The (100) surface plane of BaYb2NiO5 in Immm (film 3.7 angstroms in thickness) was studied in PBEsol (remark: 4f levels left out), where its calculated electronic band gap equals 0.85 eV.
Within M06-2X, Mg3ZnC4N8 in C2 is found to have a calculated electronic band gap of 7.18 eV.
The (110) surface of Cu2Al5 in I4/mmm (9.9 Å film) was studied in HSEsol, where its calculated electronic band gap equals 0.00 eV.
The (110) surface of TaMoNiAl in F-43m (6.5 Å film) was studied in PBEsol, where its calculated electronic band gap equals 0.00 eV.